Calculated properties

Within DFT-PBEsol, randomly placed Si vacancies in MoSi2 (space group I4/mmm) (3.2 per 100 lattice sites, or 5% of the Si sites) is found to have a typical Mo–Mo NN distance of 3.14 Å, a typical nearest-neighbor distance from Mo to Si of 2.58 Å and a typical Si–Si NN distance of 2.59 Å.